* rock-salt GaN (Fm-3m), Pb substituting for Ga, 1 in 27: GGA-PBEsol calculated HOMO-LUMO energy gap ΔEHL 0.000 eV
* CdAg₂SiS₂Se₂ (110) surface (Fmm2), 11.3 Å film: HSE mean nearest-neighbour distance 2.300 angstrom, extent of the slab's atomic coordinates along the surface normal 12.10 angstrom, closest atom–atom distance 2.074 angstrom
* InAg (101̄0) surface (P6/mmm), 8.2 Å film: r²SCAN+SOC calculated band gap Eg 0.0 eV
* VTiO₄ (110) surface (C222₁), 13.8 Å film: HSEsol valence band maximum below the vacuum level 5.9 eV
* LaMgSi₂ (110) surface (I4₁/amd), 6.0 Å film: r²SCAN+SOC work function Φ 3.5 eV
* pyrite-type PbO₂ (110) surface, 3.8 Å film: SevenNet-0 (machine-learned potential) E_surf 0.5 J/m²
* AgBaSbSe₃ (P2₁/m): r²SCAN (remark: doubtful) hole eff. mass (directional harmonic avg.) 0.935 m_e
* Pd₃Te₂Se₂ (Cm): r²SCAN crystallographic density Dx 8.034 g/cc, mean nearest-neighbour distance 2.631 angstrom, unit-cell parameter a 12.96 angstrom, cell parameter along the b axis 4.020 angstrom, c 6.722 angstrom, ∠(a, c) of the conventional cell 120.2 °
* RbLiCl2 (Cmcm), neutral Li vacancy, 48-atom cell: evGW@r²SCAN calculated HOMO-LUMO energy gap ΔEHL 4.594 eV
* HgPd₅As (P4/mmm), neutral native Hg interstitial (Hgᵢ), 28-atom cell, from the pure elements: r²SCAN (remark: doubtful) E_f 1.7 eV
* ordered GaSe₀.₇₅S₀.₂₅ (Cm), 2D form, 1 layer: HSE06@PBE (remark: doubtful) EA 3.5 eV
* Ag (Fm-3m), (311) surface, 12.2 Å film: GGA-PBEsol work function Φ 4.3 eV [measured: Ag (Fm-3m): work function = 4.74 eV]